Computed values

Q: What does HSE06 hybrid DFT give for the V(O)-N(O) associate in rock-salt magnesium monoxide (charge 0, spin 1/2, about C2v symmetry, nucleus: Mg with 1 N at 2.04 Å and 4 O at 2.04 to 2.13 Å, 3.14 Å from the atom with the most spin, mean of 2 alike) (remark: the isotropic part lacks core polarization)?
A: The ²⁵Mg isotropic hyperfine coupling constant is -2.19 MHz and the anisotropic ²⁵Mg hyperfine coupling constant b (A∥ = a + 2b) is -1.06 MHz.